Calculated properties

Within ωB97X-D3(BJ), the gas-phase protolysis Ru(EtCp)(dmpd) + HI → Ru(dmpd)I + EtCpH (EtCpH: 1-ethylcyclopentadiene, dmpd: 2,4-dimethylpentadienyl) is found to have a S(products) − S(reactants) at 298 K and 1 bar of 59.9 J/(mol K) and a ΔZPE_rxn of 8.6 kJ/mol.
Within ωB97X-D3(BJ), the gas-phase oxidative addition Ir(EtCp)(CO) + HCl → IrH(EtCp)Cl(CO) is found to have a S(products) − S(reactants) at 298 K and 1 bar of -169.5 J/(mol K) and a ΔZPE_rxn of 12.8 kJ/mol.
the bimolecular gas-phase exchange InHCl$_2$ + BH$_3$ → InH$_2$Cl + BH$_2$Cl was studied in ωB97X-D3(BJ), where its S(products) − S(reactants) at 298 K and 1 bar equals 10.2 J/(mol K) and its ΔZPE_rxn equals -0.8 kJ/mol.
SiH(CH$_3$)$_2$(N(CH$_3$)$_2$) + H$_2$ → SiH$_2$(CH$_3$)(N(CH$_3$)$_2$) + CH$_4$ (gas phase) was studied in ωB97X-D3(BJ), where its S(products) − S(reactants) at 298 K and 1 bar equals 15.5 J/(mol K) and its ΔZPE_rxn equals 15.7 kJ/mol.
Within ωB97X-D3(BJ), the bimolecular gas-phase exchange HfH$_3$I + BH$_3$ → HfH$_4$ + BH$_2$I is found to have a S(products) − S(reactants) at 298 K and 1 bar of -1.4 J/(mol K) and a ΔZPE_rxn of -3.8 kJ/mol.